compound & case & functional & p contribution to the site's PAW-sphere spin magnetisation [electrons] \\
\hline
hafnon (hafnium orthosilicate) & pair made of substitutional yttrium on the hafnium site and substitutional yttrium on the hafnium site, charge 0, spin 1, about C2h symmetry, nucleus: O with 1 Si at 1.68 Å and 2 Y at 2.35 to 2.45 Å, with the most spin, mean of 2 alike & HSE06 & 0.625 \\
aluminium nitride & pair made of substitutional boron on the aluminum site and substitutional scandium on the aluminum site, charge +1, spin 1/2, about Cs symmetry, nucleus: N with 3 Al at 1.89 to 1.93 Å, with the most spin & HSE06 & 0.511 \\